Simulation summary

PbAt2 (#186), -1.2% uniaxial strain along [11-20] by r2SCAN+rVV10 -> lattice constant a 4.607 Å, lattice constant c 14.59 Å, density 7.829 g/cm³, mean distance to the nearest neighbour 3.309 Å, shortest distance from Pb to its first shell of neighbours 3.308 Å, longest distance from Pb to its first shell of neighbours 3.313 Å
TaV2SiC4 (#156), +2% biaxial strain in the (10-10) plane by PET-OMat-S (machine-learned potential) (remark: without LO-TO splitting) -> highest zone-center phonon frequency 705 cm-1
CaAlF6 (Fm-3m) by PBEsol -> formation energy -3.2 eV/atom
BiSF (P63mc) by LDA -> volume 21 Å³/atom
TaW2 (#65) by r2SCAN -> volume 16 Å³/atom
CaAl2Te4 (Cccm) by LDA -> hole mass (harmonic mean over directions) 0.431 m_e
Cd3ZnSe3Te (#8), -0.75% uniaxial strain along [100] by PBEsol (remark: without LO-TO splitting) -> highest zone-center phonon frequency 199 cm-1
Ga4NPAs2 (#111) by r2SCAN (remark: without LO-TO splitting) -> highest zone-center phonon frequency 452 cm-1
Hf3GeO8 (C2/m) by PET-MAD-S 1.6 (machine-learned potential) -> mean lattice thermal conductivity at 300 K 10.44 W/(m K), mean lattice thermal conductivity at 300 K with a single isotope of each element 10.51 W/(m K)
LaAuPb (#186) by WC -> calculated band gap 0.0 eV
Cd2HgSeTe2 (#8) by r2SCAN -> hole mass (harmonic mean over directions) 0.126 m_e
In5PSb4 (#160), -1.5% biaxial strain in the (0001) plane by HSE06 -> calculated band gap 0.0 eV
Rb2TlInTe2 (#6) by PBEsol -> mean electron effective mass 0.48 m_e
Cd5HgS2Te4 (P3m1) by PET-OMat-S (machine-learned potential) -> shear modulus (Hill average) 13.49 GPa, Young's modulus (Hill average) 36.18 GPa, elastic constant C11 56.11 GPa, elastic constant C12 30.51 GPa, elastic constant C13 26.09 GPa, elastic constant C33 64.17 GPa
Mn3Pb (#225) by MACE-MPA-0 (machine-learned potential) (remark: not the ground state) -> bulk modulus 79 GPa
Be2Si2PAs3 (#5) by r2SCAN -> formation energy -0.3 eV/atom
orthorhombic Ba2SiO4 (Pnma) by DD-RSH-CAM+SOC -> calculated band gap 8.2 eV
LaGaGe (#191) by vdW-DF-C09 -> density of states within about 0.2 eV of the Fermi level 0.293 states/eV per atom
Zr2S3Te (P3m1) by HSE06 (remark: doubtful: it includes the strain energy of another functional's geometry) -> formation energy -1.6 eV/atom
YSeO3F (#11), -0.75% uniaxial strain along [100] by r2SCAN+D3(BJ)-ATM -> calculated band gap 4.4 eV
RbCsPtC2 (#156) by r2SCAN -> calculated band gap 1.3 eV
MnRuCoAl (#216) by LDA -> density of states within about 0.2 eV of the Fermi level 0.919 states/eV per atom, mean Fermi velocity 1.270 10⁵ m/s, spin polarisation near the Fermi level 94.98 %, largest spin moment on one atom 2.532 μB
HfV3S6 (#148) by HSE03 -> elastic Debye temperature 317.0 K
V4Pt (#166) by r2SCAN -> resistivity from phonons at 300 K (in the basal plane) 30.69 μΩ cm, resistivity from phonons at 300 K (along c) 26.35 μΩ cm, electron-phonon coupling constant λ 0.470, electrons' mean free path at 300 K 3.828 nm
TiAgCuSn (#216) by optB88-vdW -> density of states within about 0.2 eV of the Fermi level 0.972 states/eV per atom, mean Fermi velocity 2.361 10⁵ m/s
CSi9 (#82) by MS1 (remark: doubtful) -> mean electron effective mass 0.28 m_e
Hg5S4Te (#160) by r2SCAN -> lowest optical phonon at the zone centre (negative if imaginary) 12.27 cm⁻¹
Hf4TaNbC6 (C2/m) by PBEsol -> elastic Debye temperature 591.5 K
Hf3S5Se (#146) by r2SCAN+D3(BJ)-ATM+SOC -> volume 23 Å³/atom
V2RhC (#166) by r2SCAN+SOC -> density of states within about 0.2 eV of the Fermi level 0.757 states/eV per atom, mean Fermi velocity 3.385 10⁵ m/s
zinc-blende MgSe (F-43m), +1.5% biaxial strain in the (111) plane by r2SCAN -> volume 27 Å³/atom
TaVSn2 (#107) by r2SCAN -> density of states within about 0.2 eV of the Fermi level 0.820 states/eV per atom, mean Fermi velocity 3.129 10⁵ m/s